Simulation summary

We ran PBEsol on Cs2Rb2Mg4Sb3As (I4mm) (on the lattice of Cs2K2Mg4Sb3As) and found that its conduction-band effective mass is 0.30 m_0.
When Lu3NZn (P4/mmm, #123) is calculated with WC, the DOS within ~0.2 eV of EF is 0.908 states/eV per atom.